The (100) surface of Sr2ZrTiO6 [I4/m] (8.4 Å film) was studied in r2SCAN, where its specific surface energy equals 1.24 J m-2.

the (101) MoTa6 surface [No. 139] (9.6 Å thick film) was studied in optPBE-vdW (remark: doubtful: it includes the strain energy of another functional's geometry), where its specific surface energy equals 2.80 J m-2.

Within PBEsol, the (100) CuRhZrSi2 surface [No. 119] (3.7 Å thick film) is found to have a specific surface energy of 2.23 J m-2.

the (110) BiLa2Te surface [No. 141] (9.2 Å thick film) was studied in LDA (remark: doubtful: it includes the strain energy of another functional's geometry), where its specific surface energy equals 0.96 J m-2.

the (100) Ga4Sr3 surface [No. 71] (8.6 Å thick film) was studied in HSE06 (remark: doubtful: it includes the strain energy of another functional's geometry), where its specific surface energy equals 0.79 J m-2.

Within PBEsol, the (11-20) surface of Cd4ZnSe5 [R3m] (4.2 Å film) is found to have a specific surface energy of 0.28 J m-2.

Within HSE06, the (11-20) RuMoNbC surface [No. 187] (6.0 Å thick film) (remark: doubtful: it includes the strain energy of another functional's geometry) is found to have a specific surface energy of 2.81 J m-2.

Within HSE12, the (100) Cu2Ag3Co surface [No. 12] (12.3 Å thick film) (remark: doubtful: it includes the strain energy of another functional's geometry) is found to have a specific surface energy of 1.06 J m-2.

The (11-20) surface of hcp Sn [P63/mmc] (6.7 Å film) was studied in vdW-DF2 (remark: doubtful: it includes the strain energy of another functional's geometry), where its specific surface energy equals 0.19 J m-2. When Sn (I41/amd) is measured, the mean surface energy is 0.68 J/m² (polycrystal).

the (11-20) BiNiTe surface [No. 156] (8.0 Å thick film) was studied in SevenNet-l3i5 (machine-learned potential), where its specific surface energy equals 0.49 J m-2.

the (101) CuAg9 surface [No. 83] (13.5 Å thick film) was studied in rev-vdW-DF2 (remark: doubtful: it includes the strain energy of another functional's geometry), where its specific surface energy equals 1.23 J m-2.

Within HSE06, the (11-20) Ga2Cu2ScCa surface [No. 164] (6.4 Å thick film) (remark: doubtful: it includes the strain energy of another functional's geometry) is found to have a specific surface energy of 1.43 J m-2.

A (001)-oriented surface of cerium niobate (CeNbO4) [No. 88] (11.2 Å thick film) was studied in PBEsol, where its specific surface energy equals 0.77 J m-2.

the (110) InAuHf surface [No. 139] (9.5 Å thick film) was studied in r2SCAN, where its specific surface energy equals 1.18 J m-2.

the (100) InAg2Sr2 surface [No. 15] (5.1 Å thick film) was studied in HSE06 (remark: doubtful: it includes the strain energy of another functional's geometry), where its specific surface energy equals 0.55 J m-2.

Within MACE-MPA-0 (machine-learned potential), the (10-10) surface of Sc4RhPd2Ga [R-3m] (4.0 Å film) is found to have a specific surface energy of 1.29 J m-2.